DFT results

Q: What does DD-PBE0 on HSE06 geometries give for a pair made of a C-for-O substitution and a C-for-O substitution in baddeleyite-type HfO2 (charge +1, spin 1/2, on the O site with 3 Hf at a mean 2.08 Å and the O site with 3 Hf at a mean 2.08 Å, about C1 symmetry, nucleus: O with 4 Hf at 2.15 to 2.26 Å, 2.98 Å from the atom with the most spin)?
A: The a_iso(¹⁷O) is -4.86 MHz, the A_dip(¹⁷O) (A∥ = A_iso + 2A_dip) is -2.96 MHz, the ¹⁷O nuclear quadrupole coupling e²Qq/h is 0.48 MHz and the Voronoi spin population of the atom is 0.023 electrons.

Q: What does DD-PBE0 on HSE06 geometries give for a pair made of a Sn-for-Si substitution and a B-for-Si substitution in α-quartz O2Si (charge 0, spin 1/2, about C1 symmetry, nucleus: O with 2 Si at 1.60 to 1.61 Å, 4.34 Å from the atom with the most spin)?
A: The a_iso(¹⁷O) is -1.33 MHz, the A_dip(¹⁷O) (A∥ = A_iso + 2A_dip) is -2.34 MHz, the ¹⁷O nuclear quadrupole coupling e²Qq/h is -5.80 MHz and the Voronoi spin population of the atom is 0.011 electrons.